## bare InAs(110), surface In atom (bonded to 3 As, and to C of the adsorbate; 0.1 Å below the adsorbate-free surface's top heavy atom) beside the adsorbed product of the step InMe3 → InMe2* + Me*, coverage 0.64 per nm²
r2SCAN ΔSCF on r2SCAN+rVV10 geometries results
remark: its lab check passed, but had no case like this; its calibration, in a metal, may not carry over; the product may have lower forms
In 3d5/2 binding energy (referenced to the vacuum level of the adsorbate-free surface, calibrated to one measured line): 448.68 eV

## α-quartz SiO2(0001) with 9.7 geminal silanols per nm², In atom (bonded to 3 Cl, and to O of the surface) of intact adsorbed InCl3, coverage 0.70 per nm²
HSE06 ΔSCF on r2SCAN+rVV10 geometries results
remark: its lab check passed, but had no case like this; its calibration, in a metal, may not carry over
In 3d5/2 binding energy (referenced to the vacuum level of the adsorbate-free surface, calibrated to one measured line): 451.71 eV

## pristine InP(110), surface In atom (bonded to 3 P, and to F of the adsorbate; 0.4 Å below the adsorbate-free surface's top heavy atom; one of 2 alike) beside reacted SF6 (split into F3S (with no bond to the surface), 2 × F (on In) and F (on P)), coverage 0.68 per nm²
HSE06 ΔSCF on r2SCAN+rVV10 geometries results
remark: its lab check passed, but had no case like this; its calibration, in a metal, may not carry over; other products may be lower
In 3d5/2 binding energy (referenced to the vacuum level of the adsorbate-free surface, calibrated to one measured line): 449.39 eV

## clean In2O3(111) (bixbyite, space group Ia-3), surface In atom (bonded to 5 O, and to Cl of the adsorbate; 0.8 Å below the adsorbate-free surface's top heavy atom; one of 2 alike) beside reacted SiHCl3 (split into Cl2HSi (on O) and Cl (on In)), coverage 0.56 per nm²
r2SCAN ΔSCF on r2SCAN+rVV10 geometries results
remark: its lab check passed, but had no case like this; its calibration, in a metal, may not carry over; other products may be lower
In 3d5/2 binding energy (referenced to the vacuum level of the adsorbate-free surface, calibrated to one measured line): 449.34 eV

## amorphous InGaZnO4 with 6.9 OH groups/nm², In atom (bonded to 3 C, and to O of the surface) of intact adsorbed (3-dimethylaminopropyl)dimethylindium, coverage 0.86 per nm²
r2SCAN ΔSCF on r2SCAN+rVV10 geometries results
remark: its lab check passed, but had no case like this; one small patch, and a learned potential made the glass; the surface is metastable, as it has a lower form; partly dissociated, with a bond stretched by over 18%; its calibration, in a metal, may not carry over; a bond of the surface opens
In 3d5/2 binding energy (referenced to the vacuum level of the adsorbate-free surface, calibrated to one measured line): 448.55 eV

## hydroxylated (-111) surface of monoclinic HfO2 with 2.3 terminal and 2.3 bridging OH groups per nm², In atom (bonded to 3 Cl, and to 2 O of the surface) of intact adsorbed InCl3, coverage 0.76 per nm²
HSE06 ΔSCF on r2SCAN+rVV10 geometries results
remark: its lab check passed, but had no case like this; its calibration, in a metal, may not carry over
In 3d5/2 binding energy (referenced to the vacuum level of the adsorbate-free surface, calibrated to one measured line): 450.40 eV

## clean Co(0001), In atom (bonded to 3 Co of the surface) of reacted InCl3 (split into In (on Co) and 3 × Cl (on Co)), coverage 1.19 per nm²
r2SCAN ΔSCF on r2SCAN+rVV10 geometries results
remark: its lab check passed, but had no case like this; its calibration, in a metal, may not carry over; other products may be lower
In 3d5/2 binding energy (referenced to the Fermi level, calibrated to one measured line): 443.89 eV